Simulation summary

According to r²SCAN, monoclinic FeNi2Te4 (C2/m, No. 12) (+1% biaxial strain in the (001) plane) has a frequency of the lowest Γ-point optical mode (negative values denote imaginary frequencies) of 56.33 cm⁻¹.

According to MACE-MPA-0 (machine-learned potential), Na2LiRhCl6 (R3) has a frequency of the lowest Γ-point optical mode (negative values denote imaginary frequencies) of 64.62 cm⁻¹.

According to r²SCAN, Nb5Mo (Cmmm) has a frequency of the lowest Γ-point optical mode (negative values denote imaginary frequencies) of 120.3 cm⁻¹.

According to LDA, SbBiTeSe2 (Cm) has a frequency of the lowest Γ-point optical mode (negative values denote imaginary frequencies) of 38.39 cm⁻¹.

According to PET-OMat-S (machine-learned potential), orthorhombic ordered Cd0.25Zn0.75Se0.75Te0.25 (Pmm2, No. 25) has a frequency of the lowest Γ-point optical mode (negative values denote imaginary frequencies) of 45.41 cm⁻¹.

According to PET-OMAD-S (machine-learned potential), trigonal Au2Pt3 (P-3m1, No. 164) (+3% biaxial strain in the (11-20) plane) has a frequency of the lowest Γ-point optical mode (negative values denote imaginary frequencies) of 12.57 cm⁻¹.

According to BLYP+U, cubic aluminum orthovanadate (AlVO4) (F-43m, No. 216) (+2% biaxial strain in the (001) plane, other dimensions held) has a frequency of the lowest Γ-point optical mode (negative values denote imaginary frequencies) of 107.1 cm⁻¹.

According to HSE, monoclinic AlAs3Ga4N2 (C2, No. 5) (at 4 GPa) has a frequency of the lowest Γ-point optical mode (negative values denote imaginary frequencies) of 109.0 cm⁻¹.

At the r²SCAN+rVV10 level, PtSeBr2 (P21/m) (on the lattice of PtTeBr2) shows a frequency of the lowest Γ-point optical mode (negative values denote imaginary frequencies) of 33.63 cm⁻¹.

According to LDA, Na2SiN2 (C2/m) has a frequency of the lowest Γ-point optical mode (negative values denote imaginary frequencies) of 108.4 cm⁻¹.

At the r²SCAN level, tetragonal Ag4MgP2 (P42/mnm, No. 136) shows a frequency of the lowest Γ-point optical mode (negative values denote imaginary frequencies) of -73.93 cm⁻¹.

At the PET-OMAD-S (machine-learned potential) level, monoclinic Mg2Pd2Sc (C2/m, No. 12) (+1.6% uniaxial strain along [001], other dimensions held) shows a frequency of the lowest Γ-point optical mode (negative values denote imaginary frequencies) of 77.40 cm⁻¹.